DFT results

crystal  symmetry  case  functional  remark  result  experimental value
Ba2CuAgSb2  P-6m2  1 + 1 superlattice  PET-OMat-S (machine-learned potential)  -  polycrystalline shear modulus in the Voigt-Reuss-Hill approximation 25.44 GPa; Hill Young's modulus EH 63.31 GPa; highest Γ-point phonon frequency of the simulation cell 156.0 1/cm; νH 0.244; polycrystalline longitudinal elastic wave velocity vl 3.501 km s⁻¹; aggregate shear-wave velocity VS 2.037 km s⁻¹  -
PbSn2GaIr4  P-6m2  1:1 superlattice  SCAN+rVV10  -  DOS near EF (about ±0.4 eV) 0.502 states/eV per atom  -
MgCa2H6  P-3m1  -  DD-RSH-CAM  -  calculated energy gap 3.4 eV  -
ordered Hf0.25Zr0.25Ti0.5N  P2/m  -  PET-MAD-S 1.6 (machine-learned potential)  -  atomic volume 11 Å³ per atom  -
In2NbVO8  Amm2  1 + 1 superlattice  DFT-r2SCAN  -  mass density 4.893 g/cm^3; ⟨dNN⟩ 1.831 angstrom; a-axis length 6.660 angstrom; cell length b 5.908 angstrom; lattice parameter c 8.651 angstrom; mean separation ⟨d⟩ between vanadium and its 4 closest neighbors 1.729 angstrom  -
Ni3Ta  Pmmn  -  TM  doubtful: it includes the strain energy of another functional's geometry  heat of formation -0.3 eV/atom  -
β-cristobalite SiO2  I-42d  -  G0W0+BSE  -  binding energy Eb of the lowest-energy direct exciton 1.395 eV; n at 589 nm including e–h interaction 1.493  SiO2 (tridymite): refractive index 1.47 (average); SiO2 (α-quartz, P3121): exciton binding energy 0.6 eV (single crystal, approximate, absorption edge minus first exciton peak)
Al2ZnMg2  P2/m  -  MS0  doubtful: it relaxed to a cell whose proportions differ from the given one's by over 8%  atomic volume 18 Å³ per atom  -
InB2  P6/mmm  -  DFT (LDA)  -  C33 116.5 GPa; C44 22.86 GPa; νH 0.306; polycrystalline longitudinal elastic wave velocity vl 5.549 km s⁻¹; aggregate shear-wave velocity VS 2.935 km s⁻¹; Debye temperature ΘD from the average sound velocity 434.7 K  -
AlZr3C  Pm-3m  -  DFT-r2SCAN  -  atomic volume 18 Å³ per atom  -
ordered AlSb0.5As0.5  P-421m  2:2 superlattice  DFT-r2SCAN  -  heat of formation -0.3 eV/atom  -
InZnAsSe  R3m  -  evGW@r2SCAN  -  calculated energy gap 1.1 eV  -
AlIrFeTi  F-43m  -  DFT-HSE06  -  calculated energy gap 1.7 eV  -
Lu2H2ClI3  P3m1  -  HSE06+D3  -  mass density 6.543 g/cm^3; ⟨dNN⟩ 2.603 angstrom; a-axis length 3.853 angstrom; lattice parameter c 15.16 angstrom; mean separation ⟨d⟩ between lutetium and its 3 closest neighbors 2.225 angstrom  -
PdCoSi2  Pmn21  2:2 superlattice  DFT-HSE06  -  calculated energy gap 0.0 eV  -
ZnPd3  P63/mmc  -  DFT-PBEsol  -  heat of formation -0.3 eV/atom  -
ReWTe4  P-6m2  1 + 1 superlattice  TASK  -  magnetic moment 0.2 μB/atom  -
IrSi2  C2/m  -  DFT-r2SCAN  -  mass density 9.283 g/cm^3; ⟨dNN⟩ 2.394 angstrom; a-axis length 8.228 angstrom; cell length b 3.478 angstrom; lattice parameter c 7.189 angstrom; lattice parameter β (conventional cell) 120.3 °  -
TaCo2  Fd-3m  -  DFT-PBEsol  -  heat of formation -0.3 eV/atom  -
LaCaSe2  P4/mmm  -  HSE12  -  DOS near EF (about ±0.4 eV) 0.268 states/eV per atom  -
Ga2TeSSe  Cc  -  DFT-PBEsol  -  calculated energy gap 1.5 eV  -
Co2TiTa  Pmmm  3:3 superlattice  MACE-MPA-0 (machine-learned potential)  -  atomic volume 14 Å³ per atom  -
ordered Ba0.5Sr0.5LaNO  R3m  2:2 superlattice  BEEF-vdW  -  atomic volume 19 Å³ per atom  -
TaOF2  P4/mmm  -  DFT-r2SCAN  -  atomic volume 16 Å³ per atom  -